First-principles data

When γ-lithium thiophosphate is calculated with r²SCAN+rVV10, the magnetic moment is 0.00 μ_B/atom.
When monoclinic CaAl$_2$GeO$_6$ in No. 14 is calculated with DFT (r2SCAN), the magnetic moment is 0.00 μ_B/atom.
When monoclinic Al$_4$As$_2$S$_3$ in No. 9 is calculated with r²SCAN+rVV10, the magnetic moment is 0.00 μ_B/atom.
We ran DFT (r2SCAN) on Sn3Ge in C2 and found that its magnetic moment is 0.00 μ_B/atom.
When orthorhombic Ni$_2$Pt in No. 71 is calculated with DFT (r2SCAN), the magnetic moment is 0.67 μ_B/atom.
When Na3Cu9Hf4Ti2O18 in C2 is calculated with DFT (r2SCAN), the magnetic moment is 0.00 μ_B/atom.
When orthorhombic TaNb$_8$O in No. 69 is calculated with DFT (r2SCAN), the magnetic moment is 0.00 μ_B/atom.
When hexagonal Na$_2$LiTaNb$_2$O$_6$ in No. 187 is calculated with DFT (r2SCAN), the magnetic moment is 0.00 μ_B/atom.
When stannite-type silver zinc tin sulfide is calculated with r²SCAN+rVV10, the magnetic moment is 0.00 μ_B/atom.
When Th3P4-type Th$_3$Sb$_4$ is calculated with HSEsol, the magnetic moment is 0.00 μ_B/atom.
When PdGaO2 in P63/mmc is calculated with DFT (r2SCAN), the magnetic moment is 0.00 μ_B/atom.
We ran DFT (r2SCAN) on cubic La$_6$In$_2$B in No. 225 and found that its magnetic moment is 0.17 μ_B/atom.
We ran DFT (r2SCAN) on trigonal CuZnS$_2$ in No. 156 and found that its magnetic moment is 0.00 μ_B/atom.
When TaWN2 in P-6m2 is calculated with DFT (PBEsol), the magnetic moment is 0.00 μ_B/atom.
When hexagonal Ag$_3$CdGa$_2$ in No. 189 is calculated with DFT (r2SCAN), the magnetic moment is 0.00 μ_B/atom.
We ran DFT (r2SCAN) on hexagonal ordered Hf$_{0.5}$Ti$_{0.5}$Pt$_3$ in No. 194 and found that its magnetic moment is 0.00 μ_B/atom.
When orthorhombic LiMg$_2$SbP in No. 63 is calculated with DFT (LDA), the magnetic moment is 0.00 μ_B/atom.
We ran DFT (r2SCAN) on rhombohedral Al$_5$SiAs$_4$ in No. 160 and found that its magnetic moment is 0.00 μ_B/atom.
When monoclinic CsCu$_3$Se$_2$ in No. 12 is calculated with r²SCAN+rVV10, the magnetic moment is 0.00 μ_B/atom.
When GeSiH3 in P-3 is calculated with r²SCAN+rVV10, the magnetic moment is 0.00 μ_B/atom.
When rhombohedral Ca$_3$CdO$_4$ in No. 166 is calculated with DFT (r2SCAN), the magnetic moment is 0.00 μ_B/atom.
When rhombohedral CrIrF$_6$ in No. 148 is calculated with r²SCAN+U, the magnetic moment is 0.38 μ_B/atom.
When Ba6Ga2O3N4 in P-1 is calculated with DFT (r2SCAN), the magnetic moment is 0.00 μ_B/atom.
We ran DFT (r2SCAN) on orthorhombic CaYAlSi$_2$ in No. 62 and found that its magnetic moment is 0.00 μ_B/atom.